First-principles data

## amorphous In-Ga-Zn-O (In:Ga:Zn = 3:2:1), In atom (neighbours O at 2.04, 2.10, 2.10 and 2.23 Å; H at 1.89 Å; nearest metal In at 3.14 Å; 1.89 Å from the defect) at an O vacancy holding one H (charge +1; as H on metal; the missing O was bonded to 4 In; nearest metals In at 2.0 Å, In at 2.2 Å, In at 2.2 Å, In at 2.3 Å and Ga at 3.3 Å)
LAK on r²SCAN geometries results
remark: such values missed their lab check, which had only other elements; a learned potential made the glass
nuclear quadrupole interaction constant C_Q(¹¹⁵In): 164 MHz
EFG asymmetry parameter η: 0.71

## cubic AlGa3P4 in P-43m, aluminum-site cobalt (Co(Al)), ordered alloy
r²SCAN with HSE06 band edges results
remark: less sure for a partly filled d or f shell; this method missed its lab check
transition level ε(+1/0) measured from the VBM: 0.28 eV
transition level ε(+1/0) measured down from the CBM: 2.01 eV
transition level ε(0/−1) measured from the VBM: 0.63 eV
transition level ε(0/−1) measured down from the CBM: 1.66 eV

## wurtzite GaN with 33.3% Gd on the cation sublattice, (0001) thin film, in-plane biaxial strain -2%, one Ga32Gd16N48 quasirandom supercell, homogeneous ferroelectric switching along the path through the planar h-BN-like configuration
HSE06 on r²SCAN+rVV10 geometries results
remark: 4f levels left out
calculated band gap (at the transition state): 2.12 eV

## Ge atom dissolved interstitially in amorphous Ta50Si20N30, relaxed from the largest voids, site-averaged
PBEsol on r²SCAN geometries results
remark: the same calculation in r2SCAN missed its lab check; a learned potential made the glass; the glass settled further at some sites; single hops understate the barrier to diffusion
activation energy of the lowest-barrier elementary jump: 1.54 eV
solution energy at the transition state of the lowest-barrier hop (bulk Ge reference): 2.17 eV

## amorphous In-Ga mixed oxide with a molar In-to-Ga ratio of 1:5, Ga atom (bonded to 4 O; 3.03 Å from the defect) at an O vacancy holding two H (charge +2; as one H on metal and a hydroxyl; the missing O was bonded to 1 In and 2 Ga; nearest metals Ga at 1.8 Å, Ga at 1.9 Å, In at 2.3 Å, Ga at 3.1 Å and Ga at 3.3 Å)
HSE06 on r²SCAN geometries results
remark: such values missed their lab check; a learned potential made the glass; the sign means little, as η is near 1
⁷¹Ga QCC (C_Q): -18.9 MHz

## clean Cu2O(111), surface Cu atom (bonded to O, and to Cl of the adsorbate; 0.5 Å below the adsorbate-free surface's top heavy atom) beside reacted AlMe2Cl (split into CH3AlCl (on Cu and O) and CH3O (with O from the slab, with no bond to the surface)), at a coverage of 0.81/nm²
r²SCAN ΔSCF on r²SCAN+rVV10 geometries results
remark: its lab check passed, but had no case like this; another termination may be more stable; the surface is metastable, as it has a lower form; other products may be lower; less sure for a transition metal in a compound
Cu 2p3/2 relative binding energy (substrate line set to zero): 0.51 eV
Cu 2p3/2 BE shift from the substrate line (initial-state part only): 0.11 eV
core-hole screening contribution to the Cu 2p3/2 BE shift relative to the substrate signal: 0.40 eV

## extra bismuth atom in porous organosilicate glass (SiCOH) with a 2:3 methyl-to-Si ratio, q = 0, ensemble mean over amorphous models, lowest-energy site in each
HSE06 on r²SCAN geometries results
remark: not checked against measurements; the glass is a bond-switching model
E_sol vs. isolated Bi atom: 0.01 eV

## iPr-amd ligand loss from adsorbed Al(iPr-amd)(C2H5)2, giving Al(C2H5)2* + iPr-amd* on Al-terminated NiAl(100), iPr-amd: N,N'-diisopropylacetamidinate
rev-vdW-DF2 results
transition-state Al–N bond length for the bond being broken: 3.07 angstrom
magnitude of the TS imaginary frequency with the slab atoms held fixed: 95 cm⁻¹
net adsorbate charge at the transition state from Bader analysis: -3.02 e
ZPVE correction to the forward barrier height: -0.04 eV